{"compound": "BaSrAl4S4Se4", "space_group": "C222", "method": "r2SCANh", "calculated band gap [eV]": 4.44}
{"compound": "InTi2Si", "space_group": "P4/mmm", "system": "at the lattice parameters of Ti2InGa", "method": "HSE12s", "calculated band gap [eV]": 0.00}
{"compound": "La2Co2SiGeP2", "space_group": "P21/m", "system": "no spin", "method": "r2SCAN", "calculated band gap [eV]": 0.00}
{"compound": "LaYSbBi", "space_group": "R3m", "system": "+2% uniaxial strain along [11-20]", "method": "HISS+SOC", "calculated band gap [eV]": 0.00}
{"compound": "Sb2In2Se3Te3", "space_group": "R3m", "method": "HSE12", "calculated band gap [eV]": 0.64}
{"compound": "RhHf", "space_group": "P4/mmm", "system": "at the lattice parameters of TiRh", "method": "LAK", "calculated band gap [eV]": 0.00, "measured": "unstrained RhHf (phase not stated): band gap = 0 eV (a metal, no gap)"}
{"compound": "Ce2CaO4", "space_group": "Fd-3m", "method": "sX-LDA", "calculated band gap [eV]": 4.43}
{"compound": "NbScF8", "space_group": "Amm2", "method": "PBEsol", "calculated band gap [eV]": 4.20}